{"compound": "splitting of COOH* into CO* and OH* on the Ni2Al3(10-11) surface with aluminum as the outermost layer", "method": "optB88-vdW//rev-vdW-DF2", "remark": "the same calculation in rev-vdW-DF2 missed its lab check", "energy barrier for the surface reaction from the adsorbed initial state [eV]": 0.58}
{"compound": "[Si(C9H6NO)(OH)4]⁻ in aqueous solution", "system": "trigonal bipyramidal, singlet, ligand bound by 1 phenolic O; ligand, in any protonation state: 8-hydroxyquinolinate", "method": "B3LYP-D4/C-PCM with no outer waters", "r(Si–O_phenolic) [Å]": 1.810, "smallest Si–O bond length to a hydroxido ligand [Å]": 1.688, "max. silicon–hydroxide bond length r(Si–OH) [Å]": 1.763}
{"compound": "OH-terminated amorphous SiO2 (4.1 OH nm⁻²)", "system": "etch step (*O)2SiF2 + HCl(g) + NH3(g) → (*O)SiClF2 + *OH + NH3(g) (HCl breaking the Si-O back bond, with NH3 as the proton's relay; once the site has reacted with 1 HF), central Si with r(Si–F) = 1.57, 1.58 Å and r(Si–O) = 1.60, 1.61 Å before reaction, scissile bond 1.61 Å, A_cell = 1.45 nm²", "method": "RPBE//r2SCAN+rVV10", "remark": "not checked against measurements; one patch of a glass that a learned potential made; one site of one small amorphous model; the surface is metastable, as it has a lower form", "energy of reaction for infinitely separated reactants and products [eV]": 0.05}
{"compound": "amorphous oxide with a metal composition of In:Ga:Zn = 2:3:1", "system": "O atom (neighbours Ga at 1.94 Å (which has 4 O), Ga at 2.00 Å (4 O), In at 2.16 Å (6 O), In at 2.52 Å (6 O); 1.98 Å from the defect) at an O vacancy (charge 0; the missing O was bonded to 1 In and 2 Ga; nearest metals In at 1.6 Å, Ga at 1.8 Å, Ga at 2.1 Å, In at 2.9 Å and In at 3.6 Å), 1 eV broadening applied, energy calibrant: measured ZnO peak", "method": "r2SCAN with a full core hole", "remark": "not checked against measurements; a learned potential made the glass", "O K-edge XAS peak cross-section (1st of 4 peaks) [Mb]": 1.03, "O K-edge absorption cross section at the 2nd of 4 peaks [Mb]": 1.02, "σ_peak (O K-edge XAS, peak 3 of 4) [Mb]": 0.40, "O K-edge XAS peak cross-section (peak 4 of 4) [Mb]": 0.43}
{"compound": "Ga vacancy near the interface between Al2SiO5 and GaN(0001)", "system": "depth 3.5 Å in GaN, interface 1 = Ga-polar (0001) GaN meeting Al2SiO5, 4 N nearest neighbours", "method": "HISS", "remark": "one site in one model; a metastable level in HSE06; the defect moves or rebonds away from this site; includes a wider rearrangement of the stack; not converged with the cell's size; the same calculation in HSE06 missed its lab check", "thermodynamic charge-state transition energy (+2/+1) from the valence band top of GaN [eV]": 2.42, "thermodynamic charge-state transition energy (+2/-1) from the valence band top of GaN [eV]": 2.32}
{"compound": "amorphous InZnO_x (In/Zn = 1/2)", "system": "O atom (bonded to 1 In and 3 Zn; 3.25 Å from the defect) at an O vacancy with two H 4.3 Å away (charge 0; as two H on metals; the missing O was bonded to 4 In; the metals nearest to the vacant site are In at 2.2 Å, In at 2.7 Å, In at 2.7 Å, In at 2.9 Å and Zn at 3.0 Å)", "method": "LAK on r2SCAN geometries", "remark": "such values missed their lab check; a learned potential made the glass; includes a lasting rearrangement of the glass", "¹⁷O NMR quadrupolar coupling parameter C_Q [MHz]": -2.51}
{"compound": "Hf1 O4 Si1", "space_group": "No. 141", "system": "lanthanum-on-hafnium substitution (La_Hf), charge +1, spin 1, about C1 symmetry, nucleus: O with 1 Si at 1.65 Å and 2 Hf at 2.16 to 2.29 Å, 2.26 Å from the atom with the most spin", "method": "HSE06", "remark": "the defect's images may have set the spin's place", "isotropic hyperfine interaction with the oxygen-17 nucleus [MHz]": -26.1, "¹⁷O anisotropic HFCC A_aniso (A∥ = A_iso + 2A_aniso) [MHz]": -26.2, "nuclear quadrupole coupling constant of ¹⁷O [MHz]": 3.84, "EFG asymmetry parameter η": 0.78, "Voronoi atomic spin population ρ [electrons]": 0.311, "l = 0 projected spin population in the atom's PAW sphere [electrons]": 0.009}
{"compound": "4H-SiC", "system": "beryllium-aluminum pair (Be_Si–Al_Si), 4H phase, S = 1/2 center at the Si h site and Si k site, net charge 0 e, local symmetry close to Cs", "method": "DD-PBE0 on HSE06 geometries", "remark": "the ground state is unsure; may be spin-contaminated", "integrated spin density summed over all Al sites [electrons]": -0.01, "integrated spin density summed over all Be sites [electrons]": 0.08, "integrated spin density summed over all C sites [electrons]": 0.88, "integrated spin density summed over all Si sites [electrons]": 0.05}
{"compound": "acid dissociation [Zr(C6H5O7)(OH)(H2O)4] ⇌ [Zr(C6H5O7)(OH)2(H2O)2]⁻ + H2O + H⁺ in aqueous solution", "system": "ligand, in any protonation state: citrate", "method": "PBE0-D3(BJ)/SMD//B3LYP-D4 with 12 explicit outer waters", "remark": "the same calculation in ωB97M-V/SMD missed its lab check; the method's mean absolute error on like measurements is 2.2 log units", "pK_a at 25 °C": -0.6}
{"compound": "aqueous Si-N scission with F⁻ as the etching species (SiF3-N(CH3)SiH3 cluster for SiCN)", "system": "explicit solvation by 3 further H2O, 1 mol dm⁻³ etchant, by an associative mechanism", "method": "ωB97M-V/SMD//B3LYP-D4", "remark": "this method missed its lab check", "fourth transition-state free energy with respect to infinitely separated reactants (silicon–nitrogen bond cleavage, 25 °C) [kJ mol⁻¹]": -37.3, "ΔGPC relative to isolated reactants (T = 25 °C) [kJ mol⁻¹]": -54.1}
{"compound": "amorphous oxide with a metal composition of In:Ga:Zn = 2:1:3", "system": "Zn atom (bonded to 4 O and 1 H; to 5 O without the defect; 2.02 Å from the defect) at an O vacancy with one H 3.7 Å away (charge +1; as H on metal; the missing O was bonded to 3 In and 2 Zn; the metals nearest to the vacant site are Zn at 2.2 Å, In at 2.2 Å, In at 2.3 Å, In at 2.5 Å and Zn at 2.5 Å)", "method": "HSE06 on r2SCAN geometries", "remark": "such values missed their lab check; a learned potential made the glass", "electric quadrupole interaction constant C_Q(⁶⁷Zn) [MHz]": -28.6}
{"compound": "Al1 N1 Ti2", "space_group": "No. 194", "system": "sodium-on-titanium substitution (Na_Ti)", "method": "RPBE on r2SCAN geometries", "remark": "not checked against measurements", "solution energy of Na relative to bulk Na and bulk Ti [eV]": 3.32}
{"compound": "layered hexagonal GaN doped with 4.17 cat% Dy, held flat", "system": "zero external stress, random alloy modelled by one Ga46Dy2N48 SQS", "method": "r2SCAN", "remark": "not checked against measurements", "lattice parameter a [Å]": 3.333, "unit-cell parameter c [Å]": 4.754}
{"compound": "β-Ga2O3", "space_group": "No. 12", "system": "vacancy-calcium pair (V_O–Ca_Ga), 4 O around the Ga site (mean 1.84 Å) and 3 Ga around the O site (mean 1.91 Å), M = 1 μ_B for charge +2, 0 μ_B for charge +1, charge +1 in its metastable form", "method": "DD-r2SCAN", "remark": "such values missed their lab check", "vertical emission energy for recombination of a conduction band electron with the defect in charge state +2 [eV]": 2.73}
{"compound": "a-Nb2O5", "system": "reaction Nb-O + HBr → Nb-Br + H-O of one molecule with one Nb-O bond, at one typical 1.91 Å bond of the attacked NbO5 unit, leaving O shared by 2 Nb with a bond angle of 151°, product-state values", "method": "r2SCAN+rVV10", "remark": "a learned potential made the glass; other bonds change too; the molecule splits at another bond first; the attacked bond doesn't fully break", "atoms-in-molecules (AIM) charge on the Nb undergoing attack [e]": 2.64, "Bader charge on the leaving O atom [e]": -1.29, "net atomic charge of the molecule's Br from Bader analysis [e]": -0.39, "AIM charge on the hydrogen atom being transferred [e]": 0.65}
{"compound": "gaseous Ir(cyclo[C(CH2CH2)CHCHCHCH])(CO)2", "method": "ωB97X-D3(BJ)", "electric dipole moment [D]": 3.80}
{"compound": "S-covered Mo(211) at a coverage of 4.1 S atoms/nm², starting from the clean surface", "system": "removal of one surface atom as Mo(g), 0.97 nm² slab cell", "method": "r2SCAN+rVV10", "remark": "not checked against measurements; an upper bound; r2SCAN+rVV10's magnetism here may be an artefact", "lowest-energy removal cost among the sites examined, any ligands taken off the surface [eV]": 6.81}
{"compound": "interstitial H atom near the interface of a Si3N4 layer on Si(111)", "system": "on the a-Si3N4 side, 5.4 Å from interface 1, bonds: 1 N at charge +1, 1 Si at charge -1", "method": "r2SCAN", "remark": "one site in one model; its depth differs with its charge; the same calculation in HSE06 missed its lab check", "E(+1/-1) − EV, with EV of Si [eV]": 0.64}
{"compound": "monoclinic ZrO2", "system": "nitrogen-fluorine pair (N_O–F_O), charge +1, spin 1/2, on the O site with 3 Zr at a mean 2.09 Å and the O site with 3 Zr at a mean 2.09 Å, about C1 symmetry, nucleus: Zr with 5 O at 2.04 to 2.23 Å, 1 F at 2.20 Å and 1 N at 2.20 Å, 2.2 Å from the atom with the most spin", "method": "PBEsol on HSE06 geometries", "remark": "this charge is never the stable one", "quadrupole interaction constant eQV_zz/h for zirconium-91 [MHz]": -36.6, "Voronoi atomic spin population ρ [electrons]": -0.008}
{"compound": "reaction Pt(CH3)2(CO)2* → Pt(CH2)(CH3)(CO)2* + H* on Si-terminated PtSi(011) (axes b < a < c) precovered with 2.5 H per nm²", "system": "slab cell with a surface area of 1.58 nm²", "method": "harmonic transition-state theory on optB88-vdW//rev-vdW-DF2", "remark": "the same calculation in rev-vdW-DF2 missed its lab check on clean surfaces' barriers; may be too fast, as any rise to the separated fragments isn't counted", "common logarithm of the reaction probability per surface collision from the gas phase at 300 °C, layer blocking not included": -4.7}
{"compound": "amorphous InGaO_x (In/Ga = 2/1)", "system": "O atom (bonded to 2 In and 1 Ga; 3.25 Å from the defect) at an O vacancy (charge +2; the missing O was bonded to 3 In; nearest metals In at 2.3 Å, In at 2.6 Å, Ga at 2.9 Å, In at 3.3 Å and Ga at 3.4 Å)", "method": "LAK on r2SCAN geometries", "remark": "such values missed their lab check; a learned potential made the glass; the sign means little, as η is near 1", "¹⁷O NMR quadrupolar coupling parameter C_Q [MHz]": -4.73}
{"compound": "amorphous oxide with a metal composition of In:Ga:Zn = 1:2:1", "system": "Ga atom (neighbours O at 1.83, 1.84, 1.87 and 1.92 Å; nearest metal In at 3.09 Å; 3.19 Å from the defect) at an O vacancy (charge +2; the missing O was bonded to 1 In, 2 Ga and 1 Zn; nearest metals In at 2.2 Å, Ga at 2.3 Å, Ga at 2.3 Å, Zn at 2.4 Å and Ga at 3.2 Å)", "method": "r2SCAN ΔSCF", "remark": "not checked against measurements; a learned potential made the glass; includes a lasting rearrangement of the glass; without the cell's charged background, about 0.2 eV higher per unit of positive charge", "Ga 2p core-level shift (CLS) from the mean Ga binding energy in the pristine film [eV]": 0.62}
{"compound": "(V_N + 2H) defect near the interface of Al2O3 with the GaN(0001) substrate", "system": "d = 4.1 Å into GaN, interface 1: Ga-polar GaN(0001)/Al2O3", "method": "HSE06", "remark": "one site in one model", "total spin moment in charge state 0 [μ_B]": 1, "max. Hirshfeld spin per atom (Ga, q = 0) [μ_B]": 0.17}
{"compound": "LaF3(0001) surface", "system": "ligand transfer F* + MoO2Cl2 → Cl* + MoO2FCl, which hands Cl to a top La atom (originally bonded to 9 F), 1.33 nm² slab cell", "method": "r2SCAN+rVV10", "remark": "not checked against measurements", "energy of the most stable bound state found, relative to the separated reactants [eV]": -1.57}